DFT results

Compound, Symmetry, System, Functional, Remark, Result, expt.
HoCdMnScO₆, "P-1, #2", -, r2SCAN+U, 4f moments left out; the magnetic order is undecided, net magnetic moment 0.15 μB/atom, -
ZrMoSi, Pnma, -, r2SCAN, -, density 7.07 g/cm³; energy above competing phases -60 meV/atom; cohesive energy 6.08 eV/atom; states at Fermi level 0.41 per eV per atom, -
LiNi(SO₄)F, "P-1, #2", -, r2SCAN+U, -, net magnetic moment 0.00 μB/atom, -
Ni₂PdSnO₅, "Pm, #6", -, r2SCAN+U+rVV10, -, net magnetic moment 0.06 μB/atom, -
Si₂Bi₂Se, "R-3m, #166", -, r2SCAN+rVV10, -, net magnetic moment 0.00 μB/atom, -
CoNi₂, "P-3m1, #164", -, r2SCAN, -, density 9.23 g/cm³; energy above competing phases 14 meV/atom; cohesive energy 4.68 eV/atom; states at Fermi level 0.98 per eV per atom, -
Tl₅Gd₃O₁₂, "R-3, #148", -, r2SCAN, -, formation energy -1.86 eV/atom, -
TiMn₃Al₂Ge₂, "P-4m2, #115", -, r2SCAN, -, largest atomic moment 3.45 μB; magnetisation 0.00 T; size of the spin polarisation at Fermi level 0.00 %; lead of parallel spins over the best other order -23.2 meV per magnetic atom, -
TiRh4Al3, P4/mmm, -, r2SCAN, -, formation energy -1.11 eV/atom, -
Mn₉CoGe₄, "I222, #23", -, r2SCAN, -, largest atomic moment 3.73 μB; magnetisation 0.09 T; size of the spin polarisation at Fermi level 3 %; lead of parallel spins over the best other order -93 meV per magnetic atom, -
OsSb₂O₇, "P-1, #2", -, r2SCAN+rVV10, -, largest atomic moment 0.73 μB; magnetisation 0.00 T; size of the spin polarisation at Fermi level 0.00 %; lead of parallel spins over the best other order -27 meV per magnetic atom, -
YInN₂, "R-3m, #166", -, r2SCAN+rVV10, -, net magnetic moment 0.00 μB/atom, -
Ni₃Pt₄, "Immm, #71", "double counting: fixed, bands: r2scan, kelvin: 600", "r2SCAN+DMFT at 600 K with a fixed double counting, paramagnetic", -, paramagnet's gap by DMFT 0.0 eV; paramagnet's largest lasting local moment along one axis by DMFT 0.35 μB; largest instantaneous local moment along one axis by DMFT 1.05 μB, -
Cr₂VO₅, "C2/c, #15", -, r2SCAN+U, -, volume 9.8 Å³/atom, -
RbK₃(SeS)(CO₃), "P3m1, #156", -, r2SCAN, -, density 2.54 g/cm³; energy above competing phases 44 meV/atom; cohesive energy 4.04 eV/atom, -
Bi₂O₃, "R-3m, #166", -, r2SCAN, -, formation energy -0.99 eV/atom, Bi2O3 (P21/c): formation enthalpy -573.9 kJ/mol